First-principles data

amorphous Ga2O3, O atom (of a hydroxyl; neighbours Ga at 1.84 Å (which has 4 O), Ga at 1.87 Å (5 O); H at 1.006 Å; 1.01 Å from the defect) at interstitial H (charge +1; as a hydroxyl; nearest metals Ga at 2.3 Å, Ga at 2.4 Å, Ga at 2.4 Å, Ga at 2.8 Å and Ga at 3.0 Å), 1 eV broadening, energy scale calibrated to ZnO's measured peak by r²SCAN with half a core hole (remark: such values missed their lab check; a learned potential made the glass) -> O K-edge absorption onset at a cross section of 0.25 Mb 534.53 eV, O K-edge XAS centroid (528–548 eV) 540.80 eV, energy of the 1st of 2 peaks in the oxygen K-edge X-ray absorption spectrum 536.7 eV, energy of the 2nd of 2 peaks in the O K-edge XANES 540.5 eV
isolated neutral Ca–Os atom pair, zero of energy at infinitely separated atoms, lowest electronic state obtained by scalar-relativistic r²SCAN (remark: not checked against measurements) -> pair interaction energy at an interatomic distance of 0.7 Å 642.9 eV, pair interaction energy at an interatomic distance of 0.8 Å 375.9 eV, pair interaction energy at an interatomic distance of 0.9 Å 223.2 eV
gas-phase CF₃⁺ production via e⁻ + CF₃CN → CF₃⁺ + CN + 2e⁻, parent molecule: trifluoroacetonitrile by r²SCAN-D4//ωB97X-D3(BJ) -> 0 K thermochemical limit for the reaction 13.74 eV
the gas-phase reaction AlMe2(NHEt) → AlHMe2 + HN=CHMe by transition-state theory on ωB97M(2)//PBE0-D3(BJ) (remark: not checked against measurements; the saddle lies below the separated products) -> log10 k∞ (s⁻¹) at 200 °C -4.3, log10 k∞ (s⁻¹) at 300 °C -1.3, log10 k∞ (s⁻¹) at 400 °C 0.9
H/Ge(001)-(2×1), H-covered everywhere but the reaction site, reaction C2H2(g) → C2H2* (addition to dangling bonds; one C atom bonds to each site) at the two atoms of one dimer (bare Ge and bare Ge), 2.56 nm² surface cell by transition-state theory on r²SCAN+rVV10 (remark: this method missed its lab check on barriers) -> log rate (base 10, s⁻¹ per free site) with the gas at 1 Torr as the initial state, at 400 °C 4.8, log rate (base 10, s⁻¹ per free site) with the gas at 1 Torr as the initial state, at 500 °C 4.6, base-10 logarithm of the rate constant (s⁻¹) at 300 °C, with the adsorbed state as the initial state 10.5, base-10 logarithm of the rate constant (s⁻¹) at 400 °C, with the adsorbed state as the initial state 10.7, base-10 logarithm of the rate constant (s⁻¹) at 500 °C, with the adsorbed state as the initial state 10.9
atomic H adsorbed on Ru(0001) precovered with 1.3 dmpd per nm², 1.59 nm² cell, dmpd: 2,4-dimethylpentadienyl by r²SCAN+rVV10//rev-vdW-DF2 (remark: the same calculation in rev-vdW-DF2 missed its lab check on clean surfaces) -> formation energy with H₂(g) as the reference state -0.67 eV
SiO2, recoiling O atom, α-quartz structure, bonded to 2 Si, 180-atom cell at 0 K, kicked along [0.45 0.55 -1 -0.62], 48° from pointing at a bonded neighbour, on a line that passes 0.6 Å from the O atom 4.5 Å ahead, one trajectory after a recoil of 22.6 eV by r²SCAN molecular dynamics -> E_pot(t = 311.69 fs) − E_pot(perfect crystal) 11.07 eV
InP (indium phosphide) [F-43m], ordered alloy formed by replacing 1 out of every 8 In atoms with Sc, cell formula In₇ScP₈, SG F-43m, charge 0, tensile axis [111], other σij = 0 by DFT-r2SCAN -> true tensile stress at 1% strain 0.98 GPa, true tensile stress at 2.5% strain 2.47 GPa, true tensile stress at 5% strain 4.90 GPa, true tensile stress at 7.5% strain 7.21 GPa, true tensile stress at 10% strain 9.25 GPa, true tensile stress at 12.5% strain 10.9 GPa
NH₂/H-terminated AlN(10-10) (one NH₂ on each surface Al, one H on each surface N), band of the rock of CH3 bonded to C (mixed with the rock of CH3 bonded to N; the highest in wavenumber of 3 such; 3 modes per cell) at the reacting site after the step N-H* + Hf(NEtMe)4 → N-Hf(NEtMe)3* + HNEtMe, cell area 0.9 nm² by r²SCAN+rVV10 (remark: not checked against measurements; noisy force constants; the product may have lower forms) -> IR band intensity per simulation cell (electric field along the surface normal) 3.2 km/mol
Al substituting for Si at the coincidence interface of Si-terminated CoSi2(111) with β-Si3N4(0001), one solute atom per 0.49 nm², matched at 4:1 surface cells, rotated by 0°, Si3N4 strained by -1.2% and -1.2% by DFT-PBEsol (remark: the same calculation in r2SCAN missed its lab check; an idealized interface, with no sites tried inside the Si3N4; the fracture surfaces are metastable) -> Rice-Wang change in work of separation per solute atom, solute on the CoSi₂ fracture surface (negative if embrittling) 0.21 eV
polar orthorhombic (Pca21) Hf0.5Zr0.5O2 with Ti on 9.38% of the cation sites, stress-free, one quasi-random Zr15Hf14Ti3O64 cell by DFT-HSE06 (remark: not checked against measurements) -> lattice parameter a 5.276 angstrom, b-axis length 5.014 angstrom, unit-cell parameter c 5.058 angstrom
hydroxyl-terminated wurtzite ZnO(0001) with bridging OH at a surface density of 5.6 nm⁻², surface Zn atom (bonded to 4 O; 1.3 Å below the adsorbate-free surface's top heavy atom; one of 3 alike) beside the adsorbed product of the step OH* + EtSH → SEt* + H2O, surface coverage 0.92 nm⁻² by r²SCAN ΔSCF on r²SCAN+rVV10 geometries (remark: its lab check passed, but had no case like this; the slab has an unscreened polarization field; the slab's own field lowers the top's lines by roughly 0.2 eV against the substrate's; the product may have lower forms) -> Zn 2p3/2 relative binding energy (substrate line set to zero) 0.59 eV, initial-state component of the Zn 2p3/2 binding energy shift with respect to the substrate line 0.43 eV
vitreous Si₄O₅N₂, reaction Si-N + HF → Si-F + H-N of one molecule with one Si-N bond, at one Si–N–Si linkage of 142°, 1.62 Å breaking bond selected for a low-energy saddle point, target Si bonded to 3 N and 1 O, leaving N to 2 Si by PBE0-D3(BJ) on r²SCAN+rVV10 geometries (remark: a learned potential made the glass; the highest of 3 saddles; the attacked bond doesn't fully break; a higher saddle may lie on the way) -> calculated electronic gap of the cell at k = 0 in the transition state (TS) 6.43 eV
Si₃₂C₁₆O₄₈H₃₂ supercell representing OSG (SiCOH) with one CH₂ bridge per three oxygen bridges, reaction Si-C + HCl → Si-Cl + H-C of one molecule with one Si-C bond, at one 1.9 Å bond picked for a low product, with the attacked Si bonded to 1 O and 3 C, and the leaving C to 2 H and 2 Si at angles of 108°, 109° and 117° to the bond, with the molecule beside it, before it reacts by r²SCAN+rVV10 (remark: the glass is a bond-switching model) -> Bader charge on Si at the site of attack 2.92 e, leaving C Bader charge -1.44 e, net Bader charge on the reacting molecule's Cl -0.42 e, q_Bader(transferred H) 0.40 e
amorphous oxide with a metal composition of In:Ga:Zn = 1:3:2, O atom (bonded to 3 Ga and 1 Zn; 2.52 Å from the defect) at an O vacancy holding one H (charge +1; as H on metal; the missing O was bonded to 3 Ga and 1 Zn; nearest metals Ga at 1.8 Å, Ga at 2.2 Å, Ga at 2.3 Å, Zn at 2.3 Å and Ga at 2.9 Å) by HSE06 on r²SCAN geometries (remark: such values missed their lab check; a learned potential made the glass) -> nuclear quadrupole coupling constant C_Q of ¹⁷O -2.92 MHz
gaseous SiCl3(OMe), name: trichloro(methoxy)silane by binary-encounter-Bethe (BEB) theory on Hartree-Fock orbitals with an ωB97M-V threshold (remark: not checked against measurements) -> Maxwellian electron-impact ionization rate coefficient at Te = 2 eV 1.6e-16 m³/s, Maxwellian electron-impact ionization rate coefficient at Te = 3 eV 1.8e-15 m³/s, Maxwellian electron-impact ionization rate coefficient at Te = 5 eV 1.5e-14 m³/s, Maxwellian electron-impact ionization rate coefficient at Te = 10 eV 9.2e-14 m³/s
O₂ adsorbate on the Rh(111) slab with a pre-existing adlayer of 1.3 Cp rings/nm², surface cell area 1.57 nm² by rev-vdW-DF2 -> Bader net charge Q_ads -0.81 e, work function shift upon adsorption 0.16 eV, highest harmonic vibrational frequency of the adsorbate 656 1/cm
amorphous InGaZnO4 with 6.9 OH per nm², Cl atom (bonded to Si, and to Zn of the surface; accepting an H bond from O) of intact adsorbed SiCl4, coverage 0.86 per nm² by HSE06 ΔSCF on r²SCAN+rVV10 geometries (remark: not checked against measurements; one small patch, and a learned potential made the glass; the surface is metastable, as it has a lower form; at best metastable, as a reacted form is lower) -> ΔBE(Cl 2p3/2) vs. Cl bonded to Si in SiCl₄(g) -3.15 eV
isolated neutral Ne–W atom pair, classical trajectories on the repulsive branch of the lowest potential curve found, at the stated c.m. energy by scalar-relativistic Hartree-Fock (remark: not checked against measurements) -> elastic momentum-transfer cross section Qm at 100 eV 3.38 Å², elastic momentum-transfer cross section Qm at 300 eV 1.97 Å², elastic momentum-transfer cross section Qm at 1000 eV 1.03 Å², elastic momentum-transfer cross section Qm at 3000 eV 0.514 Å²
amorphous-phase In₂O₃, O atom (bonded to 4 In; 2.60 Å from the defect) at interstitial H (charge -1; as H on metal; nearest metals In at 1.8 Å, In at 2.0 Å, In at 2.2 Å, In at 3.0 Å and In at 3.4 Å) by LAK on r²SCAN geometries (remark: such values missed their lab check; a learned potential made the glass; usually not the lowest form at this charge; includes a lasting rearrangement of the glass) -> nuclear quadrupole coupling constant C_Q of ¹⁷O -1.10 MHz
loss of one F atom from adsorbed PF₂ to the surface, forming PF* and F*, on Si-terminated NiSi₂(111) by r²SCAN+rVV10//rev-vdW-DF2 (remark: the same calculation in rev-vdW-DF2 missed its lab check) -> reaction barrier measured from the adsorbed reactant 0.82 eV
vapor-phase Mo(NH₂)₄ splitting into neutral Mo(NH₂)₃ and NH₂ fragments by CCSD(T)//ωB97X-D3(BJ) (remark: not checked against measurements) -> BDE at 0 K 3.00 eV
the first transition state in the aqueous cleavage of the Si-N bond of Si(OH)3-N(SiH3)2 (a cluster model of silicon nitride) by HF with H3O⁺, 3 further explicit waters, etchant at 1 mol/L, its parts already together, associative path; at this point: Si-F forms and 2 H transfers by ωB97M-V/SMD//B3LYP-D4 -> Wiberg bond index (WBI) for the Si-N bond to the departing group 0.51, intrinsic atomic orbital (IAO) charge on the Si center 1.88 e, intrinsic atomic orbital (IAO) charge of the departing nitrogen -1.11 e, Wiberg bond order of the Si–F bond being formed 0.17
a free-standing (001) film of 3 cation layers cut from monoclinic (P21/c) HfO2, bare by one-shot HSE06 on r²SCAN+rVV10 orbitals and geometries (remark: not checked against measurements; it may have no barrier to the lower form; only metastable; the k-mesh can miss a band edge) -> depth of the valence band maximum below the higher of the two surface vacuum levels 8.16 eV, ionisation energy I measured to the lower of the slab's two vacuum levels 7.92 eV, depth of the conduction band minimum below the higher of the two surface vacuum levels 2.92 eV, χ (surface with lower E_vac) 2.68 eV, calculated electronic band gap (counting any surface states) 5.24 eV